When hole transport in SiSeS in P2₁/c is calculated with HSE06 + spin-orbit coupling, the thermoelectric power at 600 K and a carrier density of 1e+18 cm⁻³ is 799 μV/K, the thermoelectric power at 600 K and a carrier density of 1e+19 cm⁻³ is 600 μV/K, the thermoelectric power at 600 K and a carrier density of 1e+20 cm⁻³ is 402 μV/K and the thermoelectric power at 600 K and a carrier density of 1e+21 cm⁻³ is 203 μV/K.
We ran HSE06 + spin-orbit coupling on hole transport in Y₃InO₆ in Cmc2₁ and found that its thermoelectric power at 600 K and a carrier density of 1e+18 cm⁻³ is 781 μV/K, its thermoelectric power at 600 K and a carrier density of 1e+19 cm⁻³ is 583 μV/K, its thermoelectric power at 600 K and a carrier density of 1e+20 cm⁻³ is 384 μV/K and its thermoelectric power at 600 K and a carrier density of 1e+21 cm⁻³ is 190 μV/K.
We ran HSE06 + spin-orbit coupling on hole transport in RbSbS₂ in P1̄ and found that its thermoelectric power at 600 K and a carrier density of 1e+18 cm⁻³ is 763 μV/K, its thermoelectric power at 600 K and a carrier density of 1e+19 cm⁻³ is 564 μV/K, its thermoelectric power at 600 K and a carrier density of 1e+20 cm⁻³ is 366 μV/K and its thermoelectric power at 600 K and a carrier density of 1e+21 cm⁻³ is 172 μV/K.
When electron carriers in SrCuScSe₃ in P2₁/m is calculated with r2SCAN + spin-orbit coupling (remark: The undoped crystal's own electrons and holes change the coefficient by 10 μV/K or more up to 10¹⁸ per cm³ at 600 K and up to 10¹⁹ at 900 K, and the second set's often at heavier doping and lower temperature too. Those values hang on the gap, and on giving electrons and holes the same relaxation time. r2SCAN usually makes a gap too narrow. HSE06 gives these bands a gap of 1.27 eV), the thermoelectric power at 600 K and a carrier density of 1e+18 cm⁻³ is -500 μV/K, the thermoelectric power at 600 K and a carrier density of 1e+19 cm⁻³ is -370 μV/K, the thermoelectric power at 600 K and a carrier density of 1e+20 cm⁻³ is -175 μV/K and the thermoelectric power at 600 K and a carrier density of 1e+21 cm⁻³ is -37 μV/K.
When hole transport in SrC₂O₄·H₂O in P1̄ is calculated with HSE06 + spin-orbit coupling (remark: The holes are so heavy that they may hop rather than move in bands, which the calculation assumes), the thermoelectric power at 600 K and a carrier density of 1e+18 cm⁻³ is 822 μV/K, the thermoelectric power at 600 K and a carrier density of 1e+19 cm⁻³ is 624 μV/K, the thermoelectric power at 600 K and a carrier density of 1e+20 cm⁻³ is 426 μV/K and the thermoelectric power at 600 K and a carrier density of 1e+21 cm⁻³ is 227 μV/K.
We ran HSE06 + spin-orbit coupling on electron carriers in BaSr₃Ge₂ in Pmc2₁ and found that its thermoelectric power at 600 K and a carrier density of 1e+18 cm⁻³ is -401 μV/K, its thermoelectric power at 600 K and a carrier density of 1e+19 cm⁻³ is -223 μV/K and its thermoelectric power at 600 K and a carrier density of 1e+20 cm⁻³ is -87 μV/K.
We ran HSE06 + spin-orbit coupling on hole transport in Sr₂PdTiO₆ in I4/m and found that its thermoelectric power at 600 K and a carrier density of 1e+18 cm⁻³ is 854 μV/K, its thermoelectric power at 600 K and a carrier density of 1e+19 cm⁻³ is 656 μV/K, its thermoelectric power at 600 K and a carrier density of 1e+20 cm⁻³ is 458 μV/K and its thermoelectric power at 600 K and a carrier density of 1e+21 cm⁻³ is 265 μV/K.
When electrons in Rb2CdCl4 in I4/mmm is calculated with HSE06 + spin-orbit coupling, the thermoelectric power at 600 K and a carrier density of 1e+18 cm⁻³ is -500 μV/K, the thermoelectric power at 600 K and a carrier density of 1e+19 cm⁻³ is -305 μV/K and the thermoelectric power at 600 K and a carrier density of 1e+20 cm⁻³ is -134 μV/K.
When hole transport in YbClF in P4/nmm is calculated with HSE06 + spin-orbit coupling (remark: The holes are so heavy that they may hop rather than move in bands, which the calculation assumes), the thermoelectric power at 600 K and a carrier density of 1e+18 cm⁻³ is 1025 μV/K, the thermoelectric power at 600 K and a carrier density of 1e+19 cm⁻³ is 826 μV/K, the thermoelectric power at 600 K and a carrier density of 1e+20 cm⁻³ is 628 μV/K and the thermoelectric power at 600 K and a carrier density of 1e+21 cm⁻³ is 429 μV/K.
When hole transport in La(SeO₃)F in P2₁/m is calculated with HSE06 + spin-orbit coupling, the thermoelectric power at 600 K and a carrier density of 1e+18 cm⁻³ is 726 μV/K, the thermoelectric power at 600 K and a carrier density of 1e+19 cm⁻³ is 527 μV/K, the thermoelectric power at 600 K and a carrier density of 1e+20 cm⁻³ is 331 μV/K and the thermoelectric power at 600 K and a carrier density of 1e+21 cm⁻³ is 146 μV/K.
We ran HSE06 + spin-orbit coupling on electron carriers in rankinite (Ca₃Si₂O₇) and found that its thermoelectric power at 600 K and a carrier density of 1e+18 cm⁻³ is -499 μV/K, its thermoelectric power at 600 K and a carrier density of 1e+19 cm⁻³ is -303 μV/K and its thermoelectric power at 600 K and a carrier density of 1e+20 cm⁻³ is -128 μV/K.
When electrons in LiCl·H2O in Cmcm is calculated with HSE06 + spin-orbit coupling, the thermoelectric power at 600 K and a carrier density of 1e+18 cm⁻³ is -486 μV/K, the thermoelectric power at 600 K and a carrier density of 1e+19 cm⁻³ is -291 μV/K and the thermoelectric power at 600 K and a carrier density of 1e+20 cm⁻³ is -118 μV/K.
When holes in ZnBe3Se4 in P-43m is calculated with HSE06 + spin-orbit coupling, the thermoelectric power at 600 K and a carrier density of 1e+18 cm⁻³ is 602 μV/K, the thermoelectric power at 600 K and a carrier density of 1e+19 cm⁻³ is 405 μV/K, the thermoelectric power at 600 K and a carrier density of 1e+20 cm⁻³ is 218 μV/K and the thermoelectric power at 600 K and a carrier density of 1e+21 cm⁻³ is 85 μV/K.
We ran r2SCAN + spin-orbit coupling on electron carriers in rock-salt SrO and found that its thermoelectric power at 600 K and a carrier density of 1e+18 cm⁻³ is -607 μV/K, its thermoelectric power at 600 K and a carrier density of 1e+19 cm⁻³ is -409 μV/K, its thermoelectric power at 600 K and a carrier density of 1e+20 cm⁻³ is -218 μV/K and its thermoelectric power at 600 K and a carrier density of 1e+21 cm⁻³ is -71 μV/K.
When hole transport in In₂SiTe in I4̄2d is calculated with r2SCAN + spin-orbit coupling (remark: The undoped crystal's own electrons and holes change the coefficient by 10 μV/K or more up to 10¹⁸ per cm³ at 900 K, and the second set's often at heavier doping and lower temperature too. Those values hang on the gap, and on giving electrons and holes the same relaxation time. r2SCAN usually makes a gap too narrow. HSE06 gives these bands a gap of 0.98 eV), the thermoelectric power at 600 K and a carrier density of 1e+18 cm⁻³ is 548 μV/K, the thermoelectric power at 600 K and a carrier density of 1e+19 cm⁻³ is 355 μV/K, the thermoelectric power at 600 K and a carrier density of 1e+20 cm⁻³ is 186 μV/K and the thermoelectric power at 600 K and a carrier density of 1e+21 cm⁻³ is 74 μV/K.
When hole transport in Sn₂B₂O₅ in P1 is calculated with r2SCAN + spin-orbit coupling (remark: The holes are so heavy that they may hop rather than move in bands, which the calculation assumes), the thermoelectric power at 600 K and a carrier density of 1e+18 cm⁻³ is 748 μV/K, the thermoelectric power at 600 K and a carrier density of 1e+19 cm⁻³ is 550 μV/K, the thermoelectric power at 600 K and a carrier density of 1e+20 cm⁻³ is 350 μV/K and the thermoelectric power at 600 K and a carrier density of 1e+21 cm⁻³ is 142 μV/K.